Simulation summary

compound & space group & system & method & remark & result \\
\hline
non-crystalline InGaZnO4 formed by cooling at 3 kelvin per picosecond & - & In atom (neighbours O at 2.08, 2.22, 2.29, 2.38 and 2.39 Å; H at 1.79 Å; nearest metal Ga at 3.02 Å; 1.79 Å from the defect) at interstitial H (charge -1; as H on metal; nearest metals In at 1.8 Å, Ga at 2.1 Å, Ga at 2.6 Å, Ga at 2.8 Å and Ga at 2.8 Å) & r²SCAN ΔSCF & not checked against measurements; a learned potential made the glass; usually not the lowest form at this charge; includes a lasting rearrangement of the glass; without the cell's charged background, about 0.2 eV higher per unit of positive charge & In 3d chemical shift in binding energy, referenced to the average of all In sites in the defect-free film 0.04 eV \\
atomic Cl adsorbed on bare α-quartz SiO2(0001), closed by siloxane bridges & - & coverage 0.70 per nm² & RPBE-D3//r²SCAN+rVV10 & not checked against measurements & adsorption energy (negative if bound) -0.21 eV; binding energy relative to ½ Cl2 (negative = more stable than ½ Cl2) 1.09 eV \\
reaction Rh(hfac)(CO)2(g) + 4 H2(g) → Rh(s) + 3/2 CF3CHO(g) + 5/2 CO(g) + 3/2 CH4(g) + 3/2 HF(g) & - & hfac: hexafluoroacetylacetonate & r²SCAN+rVV10//rev-vdW-DF2 & this method missed its lab check, putting depositions too far uphill & electronic energy of reaction 0.02 eV; ΔrG at 200 °C, pi = 1 bar for every gas -1.64 eV; ΔrG at 300 °C, pi = 1 bar for every gas -2.05 eV; ΔrG at 400 °C, pi = 1 bar for every gas -2.45 eV \\
CH2CHCH2* dissociation to CH2CHCH* and H* on the Co/Si-terminated CoSi(100) surface with 13.7 preadsorbed Si atoms per nm² & - & 1.17 nm² cell & harmonic transition-state theory on RPBE//rev-vdW-DF2 & the surface itself rearranges; the layer rearranges into a higher form than its reference, and a lower one may exist; the barrier may be far too high, as the path may not begin at the reactant's lowest pose & lg(k_fwd/s⁻¹) at 200 °C -3.9; lg(k_fwd/s⁻¹) at 300 °C -0.7; lg(k_fwd/s⁻¹) at 400 °C 1.5 \\
the gas-phase dissociative ionization e⁻ + ReCl → Re + Cl⁺ + 2 e⁻ & - & - & PBE0-D3(BJ)//ωB97X-D3(BJ) & not checked against measurements; includes a large, rough spin-orbit shift; a ground state's spin is unsure & Eth (thermochemical, 0 K) 16.47 eV \\
B–F bond scission in adsorbed BF on Mo(110) with a B precoverage of 23.2 × 10^14 cm⁻² & - & 1.12 nm² cell & harmonic transition-state theory on r²SCAN+rVV10//rev-vdW-DF2 & the same calculation in rev-vdW-DF2 missed its lab check on clean surfaces' barriers; the barrier may be too high, as the path starts above the reactants' lowest state & lg(k_fwd/s⁻¹) at 200 °C -4.0; lg(k_fwd/s⁻¹) at 300 °C -1.1; lg(k_fwd/s⁻¹) at 400 °C 0.9; common logarithm of the rate constant of the back reaction in s⁻¹ per site, at 300 °C and unit coverages -1.9 \\
BC(a) → B(a) + C(a) step on the Al3Ti(110) slab terminated by Al & - & - & rev-vdW-DF2 & not checked against measurements; the surface itself rearranges & ΔE of reaction with adsorbates at infinite separation 1.61 eV \\
amorphous HfO2 with 6.7 OH per nm², carrying the product of O-H* + RuCp2 → O-Ru(C5H5)* + CpH & - & reaction Ru(C5H5)* + H2 → RuH(C5H5)* + H* (with that H on an atom that held the fragment), 1.19 nm² cell & HSE06-D3(BJ)//r²SCAN+rVV10 & not checked against measurements; one patch of a glass that a learned potential made & ETS − E(separated reactants) 0.48 eV; E(adsorbed products) − E(separated reactants) 0.41 eV \\
H-passivated Si(100)-2×1 with each dimer atom bonded to one H & - & reaction BCl3 → BCl2* + Cl*, 1.18 nm² cell & ωB97M-V//r²SCAN+rVV10 & not checked against measurements & reaction energy with the products still adsorbed and the surface annealed, referenced to the separated reactants -0.31 eV \\
amorphous Si2N2O & - & reaction Si-O + H2 → Si-H + H-O of one molecule with one Si-O bond, at one 1.64 Å bond picked for a low transition state, with the attacked Si bonded to 1 O and 3 N, and the leaving O to 2 Si at an angle of 115° to the bond & r²SCAN+rVV10 & not checked against measurements; a learned potential made the glass & energy of the pre-reaction complex relative to the gas-phase molecule and the bare glass 0.00 eV \\
pseudomorphic Re bilayer on the Ru(0001) surface & - & - & r²SCAN+rVV10 & the added element's arrangement is assumed & Ed − EF (outermost-layer Re atoms) -0.59 eV \\
cyclo[C(CH2CH3)CH2CH2CH2CH] adsorbate on IrSi(011) with Si termination (axes b < a < c) & - & - & rev-vdW-DF2 & this method missed its lab check on binding energies & adsorption Gibbs free energy ΔG_ads(T, p) at T = 200 °C and p = 10 Pa, harmonic approximation 0.19 eV; adsorption Gibbs free energy ΔG_ads(T, p) at T = 300 °C and p = 10 Pa, harmonic approximation 0.48 eV; adsorption Gibbs free energy ΔG_ads(T, p) at T = 400 °C and p = 10 Pa, harmonic approximation 0.77 eV \\
polar o-HfO2 co-doped with cation-site Gd (3.12%) and anion-site F (1.56%) & - & stress-free, one quasi-random Hf31GdO63F cell, uniform polarization reversal with oxygen crossing the cation planes, through Pbcm & LDA & not checked against measurements & energy barrier to polarisation reversal, ΔEb 163.1 meV per formula unit; ΔE(reversed − initial), same dopant site occupancy -0.1 meV per formula unit; Ps = ΔP/2 along the c axis 66.5 μC/cm² \\
an isolated pair of neutral Si and Ni atoms & - & lowest electronic state found, relative to the separate atoms & scalar-relativistic MP2 & not checked against measurements & potential energy of interaction with the atoms 1.2 Å apart 16.72 eV \\
gaseous Nb(NH2)2⁺ & - & triplet, cation of: diamidoniobium & PBE0-D3(BJ)//ωB97X-D3(BJ) & the singlet is spin-contaminated, so the true gap is probably about twice this & E(singlet) − E(triplet) 0.29 eV \\
dissociation step CHCCH(ad) → CHC(ad) + CH(ad) on Ni/Si-terminated NiSi(111) precovered with 10.4 × 10¹⁴ Si atoms/cm² & - & 1.16 nm² cell & rev-vdW-DF2 & this method missed its lab check on clean surfaces' barriers; the surface itself rearranges & forward activation barrier from the adsorbed reactant 2.26 eV; Ea,rev (from separately adsorbed products) 2.39 eV; change in apparent activation energy relative to the clean surface, both measured from the gas phase 0.50 eV \\
the gas-phase dissociation InCl2(NMe3) → InCl(NMe3) + Cl & - & - & PBE0-D3(BJ)//ωB97X-D3(BJ) & not checked against measurements & BDE at 0 K 2.43 eV \\
isolated slab with 8 metal-atom layers built from bulk P21/c Hf0.5Zr0.5O2 in the (-101) orientation & - & Hf and Zr in alternate planes, with 1 × (3 O replaced by 2 N) on each face per 35 Å² cell & HSE06 on r²SCAN+rVV10 geometries & not checked against measurements; the k-mesh can miss a band edge & ionisation potential averaged over the two faces 6.97 eV; electron affinity E_vac − EC (avg. of both sides) 2.12 eV; calculated band gap (counting any surface states) 4.86 eV \\
ZrPtSi & Pnma & r2SCAN structure, axes b < a < c & HSE06 & its Fermi surface is small, so slight doping could change this greatly & average Fermi velocity 4.14 ×10⁵ m/s \\
Ca & Im-3m & r2SCAN structure & r²SCAN + Boltzmann transport with a constant mean free path & not checked against measurements; the lattice has imaginary phonons at 295 K in one or more functionals & three-axis average of the transverse orbital MR at a field-mean free path product of 100 T nm 2.8 %; three-axis average of the transverse orbital MR at a field-mean free path product of 1000 T nm 51 %; orbital Δρ/ρ (B ∥ I, three-axis average, Bℓ = 100 T nm) 2.3 %; orbital Δρ/ρ (B ∥ I, three-axis average, Bℓ = 1000 T nm) 42 % \\
O2 molecule at an interstitial site in amorphous InGaZnO with an In:Ga:Zn ratio of 3:2:1 & - & at a site beside a void where it rests at charge 0 as a triplet O2 molecule, with O bonded to no metal, and O bonded to no metal & HISS & a learned potential made the glass; not checked against measurements, and a related check on crystals missed; one site in one model & transition level ε(0/-) measured down from the CBM 0.22 eV \\
the gas-phase dissociation MeOH⁺ → OCH3 + H⁺ & - & parent molecule: methanol & ωB97M-V//ωB97X-D3(BJ) & not checked against measurements & energy of dissociation at 0 K 7.20 eV \\
SiCl3F on Si-terminated RhSi(011) in the MnP structure, indexed with b < a < c & - & - & rev-vdW-DF2 & - & vibrational zero-point energy change accompanying adsorption 0.02 eV; net QTAIM charge on the adsorbate -0.05 e; adsorption-induced work function change at a coverage of one adsorbate per 1.58 nm² 0.03 eV; wavenumber of the stiffest harmonic adsorbate mode 896 1/cm \\
Ta-terminated rock-salt TaN(111), 7 atomic planes thick, sandwiched between MnP-type PtSi(010) & - & listed from the bottom up, matched at 1:4:1 surface cells, strained by up to 2.9%, each crystal's close-packed rows turned from the last one's by 15° then 15° & GGA-PBEsol & the same calculation in r2SCAN missed its lab check; an idealized interface; a layer is distorted or partly rebuilt & interfacial work of adhesion, TaN to upper PtSi 4.34 J/m2 \\
NO adsorbed on the hydroxylated monoclinic ZrO2 (-111) surface (4.5 bridging OH/nm²) & - & coverage 0.75 per nm², intact & r²SCAN+rVV10 & - & deformation energy of the substrate 0.02 eV; E_def(adsorbate) 0.00 eV; interaction term of the adsorption energy, with adsorbate and surface in their deformed geometries -0.53 eV; nonlocal dispersion component of E_ads -0.15 eV; change in vibrational zero-point energy (ZPE) due to adsorption 0.04 eV; maximum adsorbate vibrational wavenumber (harmonic approximation) 1932 1/cm \\
a-InGaO (In:Ga = 1:2) & - & Ga atom (bonded to 5 O at 1.87 to 1.99 Å), defect-free, quenched sample 2 & HSE06 on r²SCAN geometries & such values missed their lab check; a learned potential made the glass & nuclear quadrupole coupling constant C_Q of ⁷¹Ga -6.2 MHz \\
scandium trialuminide & Pm-3m & random distribution of Sc on the Al sublattice, 12.0 per 100 lattice sites, or 16% of the Al sites & LDA on PBEsol geometries & - & DOS at EF 0.65 states/(eV atom) \\
gaseous NCl3⁻ & - & doublet, much stretched, anion of: nitrogen trichloride & ωB97X-D3(BJ) & - & zero-point energy EZP 0.127 eV \\
clean (111) surface of copper & - & bis(ethylcyclopentadienyl)ruthenium adsorbed on a full inhibitor layer of hexanethiol (bound by HexSH → C6H13S* + ½ H2; 6.1 per nm²), 1.48 nm² cell, gas at 10 Pa & transition-state theory on r²SCAN+rVV10 & not checked against measurements; with estimated vibrations & log10 of the equilibrium fractional coverage of the molecular (non-dissociated) precursor state at 250 °C, ignoring its reactions -10.8 \\
clean alpha-Al2O3 (0001) & - & ordered monolayer of the carboxylic acid C5H10O2 (R-COOH → RCOO* + H*, R = butyl, H* on a surface anion), 3.41 molecules per nm², 2 per cell & rev-vdW-DF2 & not checked against measurements; a surface atom has sunk, which raises the work function, and another form may be as low & average reaction energy per adsorbate (uncoated surface and gas as reference, negative = favourable) -2.50 eV; area-normalized reaction energy with respect to the uncoated substrate and the vapor (negative values favorable) -8.5 eV/nm² \\
gaseous disilazane & - & Si atom (bonded to 3 H and N; one of 2 alike), isolated molecule & PBEsol ΔSCF on r²SCAN+rVV10 geometries & - & Si 2p3/2 binding energy (referenced to the vacuum level, calibrated to one measured line) 107.05 eV; Si 2p3/2 binding energy shift relative to Si bonded to 4 H in gas-phase SiH4 -0.05 eV \\
wurtzite-structure (B4) CoO(0001) with 5.7 bridging OH per nm², standing in for the native oxide of cobalt & - & reaction O-H* + Ru(tmm)(CO)3 → O-Ru(CO)3(tmm·H)* (Ru(tmm)(CO)3 = tricarbonyl(trimethylenemethane)ruthenium), 1.40 nm² cell & rev-vdW-DF2//r²SCAN+rVV10 & not checked against measurements; this method nearly closes the oxide's gap & E(adsorbed products) − E(separated reactants) -0.27 eV \\